When the gas-phase dissociative ionization e⁻ + ZnMe(SiCl3) → ZnMe + SiCl3⁺ + 2 e⁻ is calculated with PBE0-D3(BJ)//ωB97X-D3(BJ) (remark: not checked against measurements), the thermochemical threshold at 0 K is 10.94 eV.

We ran r2SCAN on a sulfur-on-nitrogen substitution in rock-salt zirconium(III) nitride (Fm-3m) (remark: not checked against measurements) and found that its isotropic elastic dipole (positive for lattice expansion) is 18.6 eV.